Pb2HfRuO6 in Fm-3m, +2.25% uniaxial strain along [110], other dimensions held by DFT-PBEsol -> average nearest-neighbour interatomic distance 2.140 angstrom, smallest first-neighbour distance of ruthenium 1.964 angstrom, maximum distance from Ru to its first-shell neighbors 1.984 angstrom
Ge₅C₃ in P3m1, no. 156 by LAK (remark: doubtful: it includes the strain energy of another functional's geometry) -> formation enthalpy 0.61 eV atom⁻¹
VSe₂ in P3̄m1, no. 164, +2.25% biaxial strain in the (0001) plane by PBE+D3(BJ) -> volume per atom 19.2 A^3/atom
InGaSb₂ in P3m1, no. 156 by BLYP+D3 -> volume per atom 33.9 A^3/atom